transition-state theory on rev-vdW-DF2//r2SCAN+rVV10 predicts that the reaction [CH3O]* + Hf(NMe2)4 → NMe2* + [CH3O]Hf(NMe2)3 (Hf(NMe2)4 = tetrakis(dimethylamido)hafnium) at a full inhibitor layer of trimethoxy(propyl)silane (bound by Si(nPr)(OMe)3 → SiC5H13O2* + CH3O*; 1.7 per nm²) on clean TiN (100) facet (at a gas pressure of 10 Pa, in a 1.78 nm² simulation cell) (remark: not checked against measurements; an unconfirmed saddle; its electronic state is in doubt; other bonds change too; the separated products may be too high; with estimated vibrations) has a log10 of the net rate per site in s⁻¹ at 150 °C, for this reaction in the absence of competing ones of -15.3, a log10 of the net rate per site in s⁻¹ at 250 °C, for this reaction in the absence of competing ones of -13.9 and a log10 of the net rate per site in s⁻¹ at 350 °C, for this reaction in the absence of competing ones of -12.8.
transition-state theory on ωB97M-V//r2SCAN+rVV10 predicts that the reaction N-H* + Hf(MeCp)2Me(OMe) → N-Hf(MeCp)2Me* + MeOH (Hf(MeCp)2Me(OMe) = methoxo(methyl)bis(methylcyclopentadienyl)hafnium) on non-crystalline Si$_{3}$N$_{4}$ with 4.3 surface NH$_{2}$ and 4.3 surface NH per square nanometer (at a gas pressure of 10 Pa, in a 1.16 nm² simulation cell) (remark: r2SCAN+rVV10 missed its lab check on sticking probabilities; its edge-sharing tetrahedra may be unusually reactive; one patch of a glass that a learned potential made; the slab has a lower form) has a log10 of the net rate per site in s⁻¹ at 150 °C, for this reaction in the absence of competing ones of -3.2, a log10 of the net rate per site in s⁻¹ at 250 °C, for this reaction in the absence of competing ones of -3.6, a log10 of the net rate per site in s⁻¹ at 350 °C, for this reaction in the absence of competing ones of -3.8 and a log10 of the net rate per site in s⁻¹ at 450 °C, for this reaction in the absence of competing ones of -4.0.
transition-state theory on r2SCAN+rVV10 gives the reaction C4H11O3Si* + H* → C4H10 + H2O3Si* at a full inhibitor layer of butyltrihydroxysilane (bound by Si(nBu)(OH)3 → SiC4H11O3* + H*; 2.8 per nm²) on methylated amorphous SiO2 (a model of SiOCH), with 2.8 Si-CH3 and 1.4 OH per nm² (1.45 nm² cell) (remark: this method missed its lab check on layers' densities and losses; one patch of a glass that a learned potential made; the slab may have a lower form) a log10 of the net rate per site in s⁻¹ at 150 °C, for this reaction in the absence of competing ones of -15.8, a log10 of the net rate per site in s⁻¹ at 250 °C, for this reaction in the absence of competing ones of -10.3, a log10 of the net rate per site in s⁻¹ at 350 °C, for this reaction in the absence of competing ones of -6.6 and a log10 of the net rate per site in s⁻¹ at 450 °C, for this reaction in the absence of competing ones of -3.9.
transition-state theory on optB88-vdW//r2SCAN+rVV10 gives the reaction C2H3O2* + H2O → AcOH + OH* at a full inhibitor layer of acetic acid (bound by AcOH → C2H3O2* + ½ H2; 6.7 per nm²) on clean copper (111) surface (at a gas pressure of 10 Pa, in a 1.48 nm² simulation cell) (remark: r2SCAN+rVV10 missed its lab check on layers' densities and losses; includes a rearrangement of the surface; other bonds change too) a log10 of the net rate per site in s⁻¹ at 150 °C, for this reaction in the absence of competing ones of -2.1, a log10 of the net rate per site in s⁻¹ at 250 °C, for this reaction in the absence of competing ones of -1.4, a log10 of the net rate per site in s⁻¹ at 350 °C, for this reaction in the absence of competing ones of -1.1 and a log10 of the net rate per site in s⁻¹ at 450 °C, for this reaction in the absence of competing ones of -0.9.
transition-state theory on optB88-vdW//r2SCAN+rVV10 predicts that the reaction nPrCOOH → C4H7O2* + H* (nPrCOOH = butanoic acid) on amorphous Al$_{2}$O$_{3}$ with 7.2 OH/nm² (at a gas pressure of 10 Pa, in a 1.11 nm² simulation cell) (remark: r2SCAN+rVV10 missed its lab check on sticking probabilities; one patch of a glass that a learned potential made; other bonds change too; the product can fall back, so it assumes a further step that takes 1 s; the slab has a lower form) has a log10 of the net rate per site in s⁻¹ at 150 °C, for this reaction in the absence of competing ones of 0.7, a log10 of the net rate per site in s⁻¹ at 250 °C, for this reaction in the absence of competing ones of 0.3, a log10 of the net rate per site in s⁻¹ at 350 °C, for this reaction in the absence of competing ones of -1.8 and a log10 of the net rate per site in s⁻¹ at 450 °C, for this reaction in the absence of competing ones of -3.6.
transition-state theory on optB88-vdW//r2SCAN+rVV10 gives the reaction C6H17N2Si* + H2 → SiMe2(NMe2)2 + H* at a full inhibitor layer of bis(dimethylamino)dimethylsilane (bound by SiMe2(NMe2)2 → SiC6H17N2* + ½ H2; 1.9 per nm²) on clean ruthenium (0001) surface (at a gas pressure of 10 Pa, in a 1.57 nm² simulation cell) (remark: r2SCAN+rVV10 missed its lab check on layers' densities and losses; the loss may only thin the layer; the reference surface relaxed to a lower form) a log10 of the net rate per site in s⁻¹ at 150 °C, for this reaction in the absence of competing ones of -1.5, a log10 of the net rate per site in s⁻¹ at 250 °C, for this reaction in the absence of competing ones of -0.5, a log10 of the net rate per site in s⁻¹ at 350 °C, for this reaction in the absence of competing ones of 0.1 and a log10 of the net rate per site in s⁻¹ at 450 °C, for this reaction in the absence of competing ones of 0.6.
transition-state theory on rev-vdW-DF2//r2SCAN+rVV10 gives the reaction [C4H9O3P]H* + HfCl4 → [C4H9O3P]HfCl3* + HCl at a full inhibitor layer of butylphosphonic acid (bound by BuPO3H2 + OH* → PC4H10O3* + H2O; 4.7 per nm²), less one molecule per cell, on amorphous Ta2O5 with 4.7 OH per nm² (1.27 nm² cell, gas at 10 Pa) (remark: not checked against measurements; a chelated product may be lower; from a constrained structure, not a true saddle; one patch of a glass that a learned potential made; the products lie above the transition state; the reference layer relaxed to a lower form; the slab has a lower form; with estimated vibrations) a log10 of the net rate per site in s⁻¹ at 150 °C, for this reaction in the absence of competing ones of 3.1, a log10 of the net rate per site in s⁻¹ at 250 °C, for this reaction in the absence of competing ones of 4.1 and a log10 of the net rate per site in s⁻¹ at 350 °C, for this reaction in the absence of competing ones of 4.0.
transition-state theory on r2SCAN+rVV10 predicts that the reaction [C4H9S]* + Ru(EtCp)2 → EtCp* + [C4H9S]Ru(EtCp) (Ru(EtCp)2 = bis(ethylcyclopentadienyl)ruthenium) at a full inhibitor layer of butanethiol (bound by BuSH + OH* → C4H9S* + H2O; 5.7 per nm²) on Co native oxide surface model: wurtzite CoO(0001), 5.7 OH/nm², all bridging (at a gas pressure of 10 Pa, in a 1.40 nm² simulation cell) (remark: not checked against measurements; a structure isn't fully relaxed; from a constrained structure, not a true saddle; the final products' energy is unknown; with estimated vibrations) has a log10 of the net rate per site in s⁻¹ at 150 °C, for this reaction in the absence of competing ones of -110.0, a log10 of the net rate per site in s⁻¹ at 250 °C, for this reaction in the absence of competing ones of -89.3 and a log10 of the net rate per site in s⁻¹ at 350 °C, for this reaction in the absence of competing ones of -75.1.